DFT results

A surface Mo atom (bonded to H and 10 Mo; level with the adsorbate-free surface's top heavy atom; one of 3 alike) beside reacted HCl (split into Cl (on Mo) and H (on Mo)) on adsorbate-free Mo (110) facet (at a coverage of 0.89/nm²) was studied in r2SCAN ΔSCF on r2SCAN+rVV10 geometries (remark: other products may be lower), where its Fermi-referenced Mo 3d5/2 XPS binding energy calibrated to a single measured peak equals 227.75 eV, its XPS chemical shift of Mo 3d5/2 from the substrate component equals -0.15 eV, its initial-state part of BE(Mo 3d5/2) − BE(substrate Mo 3d5/2) equals -0.01 eV and its relaxation contribution to the Mo 3d5/2 chemical shift with respect to the substrate peak equals -0.14 eV.